Calculated properties

cesium uranium titanium sulfide Cs$_2$U$_2$TiS$_6$ in C2/m, no. 12 | r2SCAN+rVV10 | calculated bandgap energy 0.00 eV
C$_{32}$H$_{37}$BrO$_5$ in P1, no. 1 | r2SCAN+rVV10 | C 2p orbital occupancy per atom 2.8 | mean energy of the filled carbon 2p states measured from the valence band edge -4.75 eV | H 1s orbital occupancy per atom 0.7 | mean energy of the filled hydrogen 1s states measured from the valence band edge -5.14 eV | O 2p orbital occupancy per atom 4.4 | mean energy of the filled oxygen 2p states measured from the valence band edge -3.83 eV
LaZnGa4 in Cmcm | r²SCAN | V$_{zz}$(La) -2.96 ×10²¹ V/m² | η of the EFG at La 0.61 | absolute value of the nuclear quadrupole coupling constant of lanthanum 14.7 MHz | highest nuclear quadrupole resonance frequency of lanthanum 3.03 MHz | V$_{zz}$(Zn) -0.84 ×10²¹ V/m² | η of the EFG at Zn 0.90
V-Cr-Al compound V$_2$Cr$_2$Al in R$\bar{3}$m, no. 166 | r²SCAN | intraband plasma frequency 2.46 eV | rms band velocity at the Fermi level 1.76 ×10⁵ m/s | ρ$_0$ × λ 15.6 ×10⁻¹⁶ Ω m² | ω$_p$,min 1.97 eV | ω$_p$,max 2.67 eV | product of resistivity and electron mean free path along the most favourable axis 13.1 ×10⁻¹⁶ Ω m²
barium copper germanide BaCu$_2$Ge$_2$ in P4/nmm, no. 129 | r²SCAN | perceptual lightness L* 74 | CIE a* 7 | b* 17 | CIELAB chroma 18
Ti-Co-Zn compound Ti$_3$CoZn$_2$ in P4/mmm, no. 123 | r²SCAN | volume per atom 14.8 A^3/atom
Ag$_5$PO$_4$Te in P4/nmm, no. 129 | r²SCAN | ∂E$_g$/∂p -13.8 meV/GPa | calculated ∂E$_g$/∂(ln V) 0.92 eV | calculated direct-gap volume deformation potential a$_V$ -0.39 eV | incompressibility K 66.7 GPa
NaNi(SO4)F in C2/c | r2SCAN+U | V$_{zz}$(F) 10.3 ×10²¹ V/m² | η of the EFG at F 0.45
Nb4Fe2N in Fd-3m | r²SCAN | density of states at the Fermi level 0.63 per eV per atom
plutonium vanadium oxide Pu$_6$VO$_{12}$ in R$\bar{3}$, no. 148 | HSE06 | calculated minimum vertical gap between the valence and conduction bands 0.36 eV
Y-Mn-Sn compound Y$_3$Mn$_2$Sn$_7$ in Cmmm, no. 65 | r²SCAN | average net Bader charge per Y atom 1.63 e | average net Bader charge per Mn atom 0.09 e | average net Bader charge per Sn atom -0.72 e
Mo-Cr compound Mo$_8$Cr in I4/mmm, no. 139 | r²SCAN | nearest-neighbour Mo–Cr distance 2.69 Å | minimum Mo–Mo interatomic distance 2.70 Å
gadolinium gold oxide Gd$_3$AuO$_6$ in P$\bar{1}$, no. 2 | r²SCAN | abs(m$_{spin}$) on Gd (SOC) 6.81 μ_B
Pt-Ag compound Pt$_7$Ag$_4$ in C2/m, no. 12 | r²SCAN | ⟨V$_{Bader}$⟩(Pt) 16.5 Å^3 | ⟨V$_{Bader}$⟩(Ag) 14.8 Å^3
Y$_4$AsS$_3$ in Pm$\bar{3}$m, no. 221 | r²SCAN | density of states at the Fermi level 0.39 per eV per atom
calcium manganese neptunium oxide Ca$_2$MnNpO$_6$ in R$\bar{3}$, no. 148 | r2SCAN+U | m$_e$* in the ab plane 3.2 m_0 | electron effective mass along c 2.8 m_0
zirconium bismuth antimonide Zr$_{10}$Bi$_3$Sb$_3$ in P$\bar{6}$2m, no. 189 | r²SCAN | V$_{zz}$(Bi) -25.2 ×10²¹ V/m² | η of the EFG at Bi 0.26 | absolute value of the nuclear quadrupole coupling constant of bismuth 258 MHz | highest nuclear quadrupole resonance frequency of bismuth 42.7 MHz | V$_{zz}$(Sb) 10.1 ×10²¹ V/m² | η of the EFG at Sb 0.66
CuF3 in R-3c | r²SCAN | K$_0$ 50 GPa
Sr2Ag3GaGe4 in P-4m2 | r²SCAN | Sr 4d contribution to N(E$_F$) in states per eV per Sr atom 0.25 | Ag 4d contribution to N(E$_F$) in states per eV per Ag atom 0.085 | Ga 4s contribution to N(E$_F$) in states per eV per Ga atom 0.075 | Ga 4p contribution to N(E$_F$) in states per eV per Ga atom 0.089 | Ge 4s contribution to N(E$_F$) in states per eV per Ge atom 0.039 | Ge 4p contribution to N(E$_F$) in states per eV per Ge atom 0.43
dysprosium magnesium silicide Dy$_2$MgSi$_2$ in P4/mbm, no. 127 | r²SCAN | maximum ρλ over the transport axes 43.7 ×10⁻¹⁶ Ω m²
Co-Au compound CoAu$_8$ in I4/mmm, no. 139 | r²SCAN | DOS at the Fermi level (SOC included) 0.31 per eV per atom
Sc-Ta-Rh compound Sc$_2$TaRh$_9$ in P4/mmm, no. 123 | r²SCAN | absorption cross section per unit volume of a small sphere in water from 400 to 700 nm 12 μm²/μm³ | absorption cross section per unit volume of a small sphere in water from 700 to 1350 nm 2.7 μm²/μm³
Ni-Rh-Cu compound Ni$_5$Rh$_2$Cu in I4/mmm, no. 139 | r2SCAN + spin-orbit coupling | magnetocrystalline anisotropy coefficient 1.37 MJ/m³ | E$_{MAE}$ 0.11 meV per magnetic atom | μ₀H_K 5.2 T | hardness parameter κ 1.97 | upper bound on (BH)_max 89 kJ/m³ | μ₀M_spin 0.67 T
CaTeSe$_2$ in P4/mmm, no. 123 | r2SCAN+rVV10 | volume per atom 26.7 A^3/atom
Ca-Y-Mg compound Ca$_3$Y$_2$Mg$_4$ in P$\bar{3}$m1, no. 164 | r²SCAN | optical reflectivity R at 450 nm 48 % | optical reflectivity R at 550 nm 54 % | optical reflectivity R at 633 nm 56 % | optical reflectivity R at 650 nm 56 %
indium tin telluride In$_2$SnTe$_2$ in C2/m, no. 12 | r2SCAN+rVV10 | enthalpy of formation -0.18 eV/atom
C6H14N2O9 in C2/c | r2SCAN+rVV10 | electron m* (∥ b) 2.0 m_0 | electron eff. mass (8° off the (100) normal) 6.6 m_0 | effective mass m$_n$* for electrons 8° away from the c axis 9.5 m_0
Y-Rh-Zn compound Y$_2$RhZn in P4/mmm, no. 123 | r²SCAN | intraband plasma frequency 5.19 eV | rms band velocity at the Fermi level 6.17 ×10⁵ m/s | ρ$_0$ × λ 11.6 ×10⁻¹⁶ Ω m² | ω$_p$,min 4.59 eV | ω$_p$,max 5.47 eV | product of resistivity and electron mean free path along the most favourable axis 10.5 ×10⁻¹⁶ Ω m²
thallium indium vanadium bromide Tl$_2$InVBr$_6$ in P$\bar{1}$, no. 2 | r2SCAN+U+rVV10 | volume per atom 32.0 A^3/atom
Pu$_2$NaF$_7$ in R-3m, no. 166 | r2SCAN+U | calculated bandgap energy 2.13 eV
Hf-Pd-Zn compound HfPd$_3$Zn$_2$ in P$\bar{3}$m1, no. 164 | r²SCAN | density of states at the Fermi level 0.46 per eV per atom
Mn(SO4)2·2H2O in P-1 | r2SCAN+U+rVV10 shifted to the HSE06 gap | 589 nm refractive index along an indicatrix axis inclined at 45° to a 1.77 | 589 nm refractive index for polarization 54° off the c-axis 2.03 | 589 nm refractive index for polarization 36° off the c-axis 2.13